Simulation summary

Cu2AgSrSb2 in P-3m1, (10-10) slab, 15.2 Å thick by HISS (remark: doubtful) => work function 4.70 eV
ZnRh2Y2 in C2/c, (100) slab, 14.3 Å thick by r2SCAN => work function 3.34 eV
Ag2V3S6Te in P-62m, (10-10) surface, 14.1 Å film by r2SCAN => computed band gap 0.00 eV
NbTiGe in P4/nmm, (101) slab, 9.7 Å thick by r2SCAN => mean distance to the nearest neighbour 2.607 Å, distance between the film's outermost nuclei 8.485 Å, shortest distance between two atoms 2.541 Å